Computed values

| compound | system | functional | remark | result |
|---|---|---|---|---|
| tmm adsorbed on Al/Ru-terminated RuAl(110) | tmm: trimethylenemethane | rev-vdW-DF2 | - | net adsorbate charge (Bader partitioning of the electron density) -0.58 e; work-function difference between the surface with and without the adsorbate, one adsorbate per 1.01 nm² -0.50 eV; highest harmonic vibrational frequency of the adsorbate 3053 cm^-1 |
| GeH4 + Si2Cl6 → GeH3SiCl3 + SiHCl3 (silylation, gas phase) | - | ωB97M-V//ωB97X-D3(BJ) | not checked against measurements | enthalpy of activation at 298 K (singlet pathway, from separated reactants) 268.8 kJ mol⁻¹ |
| V_N–O complex near the HfO2/GaN(0001) interface | 1.5 Å inside GaN from interface 1, HfO2/GaN on the (0001) Ga face | TASK | one site in one model; its depth differs with its charge; the same calculation in HSE06 missed its lab check | +1/-1 CTL relative to the GaN VBM 2.81 eV |
| one Bi atom adsorbed on the (0001) face of Ru whose fcc hollows are saturated with H | - | transition-state theory on r²SCAN+rVV10 | this method missed its lab check on barriers; the prefactor is assumed, and may be tenfold off | hopping rate per path in the easiest direction at 25 °C 8.1e-05 s⁻¹; hopping rate per path in the easiest direction at 100 °C 0.25 s⁻¹; hopping rate per path in the easiest direction at 250 °C 2600 s⁻¹; hopping rate per path in the easiest direction at 400 °C 470000 s⁻¹ |
| the reaction Al(CH3)3* → Al(CH3)2* + CH3* on Al-terminated θ-CuAl2(001) precovered with 3.8 (Cp) per nm² | 1.83 nm² cell | harmonic transition-state theory on r²SCAN+rVV10//rev-vdW-DF2 | the same calculation in rev-vdW-DF2 missed its lab check on clean surfaces' barriers; the barrier may be far too high, as the path may not begin at the reactant's lowest pose; the surface itself rearranges; the layer rearranges into a higher form than its reference, and a lower one may exist; the search may have missed a lower arrangement of the layer | log10(sr) at 300 °C, with sr the reactive sticking coefficient without blocking by the layer -11.9 |
| HfO2(-111) (monoclinic, hydroxylated, terminal OH 2.3/nm², bridging OH 2.3/nm²) | band of the Hf-O stretch of O bonded to Hf and Si (one mode per cell) at the reacting site after the step O-H* + SiMe3Cl → O-SiMe3* + HCl, A_cell = 1.3 nm² | r²SCAN+rVV10 | the product may have lower forms; less sure, as it couples to atoms that were held | proportion of the band due to the named motion 53 % |
| SiH3SiH2 adsorbed on Si-terminated IrSi(011) (axes b < a < c) precovered with 7.6 Si per nm² | 1.57 nm² cell | rev-vdW-DF2 | - | nearest-neighbor distance from adsorbate Si to surface Si 2.35 angstrom; longest Si–H bond in the adsorbed species 1.50 angstrom; intra-adsorbate Si–Si bond length 2.36 angstrom |
| one Cs atom on a substrate-free 1T-HfSe2 single layer with an isolated Se vacancy in the upper atomic plane of Se | - | RPBE on r²SCAN+rVV10 geometries | not checked against measurements; may not be converged | penetration barrier from above, relative to the landing site 5.70 eV; through-layer migration barrier for an atom landing on the lower face, relative to its landing site 5.71 eV |